Computed values

[r²SCAN] Ag5Al (C2/m, no. 12): formation energy = 0.0 eV per atom
[r²SCAN] HgCd(CO3)2 (C2/c, no. 15): formation energy = -1.2 eV per atom
[r²SCAN] Sr8Ga3N8 (C2/m, no. 12): formation energy = -0.8 eV per atom
[r²SCAN] TbIr2Si2 (I4/mmm, no. 139): formation energy = -1.2 eV per atom
[r²SCAN] LiTl2US4 (P2/m): formation energy = -1.2 eV per atom
[r2SCAN+rVV10] Fr2RbAt3 (P-3m1, no. 164): formation energy = -1.5 eV per atom
[r²SCAN] PdAl6Si2 (P-62m): formation energy = -0.1 eV per atom
[r2SCAN+rVV10] AuAmBr6 (C2/m, no. 12): formation energy = -0.9 eV per atom
[r2SCAN+U] ZnMn3O(PO4)3 (P21/m, no. 11): formation energy = -2.2 eV per atom
[r2SCAN+rVV10] CsHoS2 (R-3m, no. 166): formation energy = -2.2 eV per atom
[r2SCAN+rVV10] C14H14N2O6Sn (C2/c, no. 15): formation energy = -0.4 eV per atom
[r²SCAN] Sr2Rh4AgSn3 (P-4m2): formation energy = -0.6 eV per atom